First-principles data

Crystal, System, Functional, Remark, "Core-level C 1s binding energy (from the vacuum level of the adsorbate-free surface, calibrated to one measured line) [eV]"
"Si(100)-(2×1), with one H on each dimer atom", "C atom (in C9H17HfN2; bonded to H, 2 C and Hf; one of 5 alike) of the adsorbed product of the step Si-H* + HfCp(NMe2)3 → Si-Hf(C5H5)(NMe2)2* + HNMe2, coverage 0.85 per nm²", r²SCAN ΔSCF on r²SCAN+rVV10 geometries, "its lab check passed, but had no case like this; the product may have lower forms", 289.60